α-cristobalite SiO2(101) with 4.9 single silanols per nm², band of the O-H stretch of hydrogen-bonded OH bonded to Si (one mode per cell) at the reacting site after the step O-H* + Hf(NEt2)4 → O-Hf(NEt2)3* + HNEt2, 1.6 nm² cell by DFT-PBEsol (remark: not checked against measurements; the product may have lower forms; rough, from few k-points) => IR intensity per cell summed over both in-plane directions 2500 km/mol
otherwise H-passivated Si(001)-(2×1) surface, band of the symmetric Ge-H stretch of GeH3 bonded to Ge (one mode per cell) at the reacting site after the step Ge2H6(g) → Ge2H5* + H* (at the two atoms of one dimer (bare Si and bare Si)), simulation cell of 2.4 nm² by r2SCAN+rVV10 (remark: not checked against measurements; the product may have lower forms) => IIR per cell (E ⊥ surface) 7.5 km/mol
β-Si3N4(0001) with 6.0 NH2 and 6.0 NH per nm², band of the symmetric N-H stretch of weakly hydrogen-bonded NH2 bonded to Hf and Si (2 modes per cell) at the reacting site after the step N-HfCl3* + N2H4 → N-HfCl2(NHNH2)* + HCl (earlier: HfCl4 binds at N-H and loses Cl as HCl), 1.5 nm² cell by rev-vdW-DF2 (remark: not checked against measurements; the product may have lower forms) => IIR per cell (E ⊥ surface) 19 km/mol
hydroxylated (-111) surface of monoclinic HfO2 with 2.3 terminal OH/nm² and 2.3 bridging OH/nm², band of the antisymmetric deformation of CH3 bonded to Al and Hf (the lower in wavenumber of 2 such; one mode per cell) at the reacting site after the step O-H* + AlMe3 → O-AlMe2* + CH4, simulation cell of 1.3 nm² by rev-vdW-DF2 (remark: not checked against measurements; the product may have lower forms) => IIR per cell (E ⊥ surface) 0.0 km/mol